DFT results

Formula & Case & Functional & Remark & ¹⁷O quadrupolar coupling constant C_Q [MHz] \\
\hline
amorphous InGaZnO4 (cooled at 270 K/ps) & O atom (bonded to 2 In and 1 Ga; 3.79 Å from the defect) at interstitial H (charge -1; as a hydroxyl; nearest metals Zn at 2.6 Å, In at 2.7 Å, In at 2.7 Å, In at 2.7 Å and In at 2.9 Å) & HSE06 on r2SCAN geometries & such values missed their lab check; a learned potential made the glass; it may ionize in a larger cell; metals trap two of the electrons, and in HSE06 such forms are almost never as stable as charge +1 & 4.81 \\